compound & space group & functional & remark & ΔH$_{mix}$ relative to CdZn$_{4}$STe$_{4}$ (Imm2) and CdMg$_{4}$STe$_{4}$ (Imm2) [meV per atom] \\
\hline
CdMgZn3STe4 & Cm & LDA & doubtful: it includes the strain energy of another functional's geometry & 13.43 \\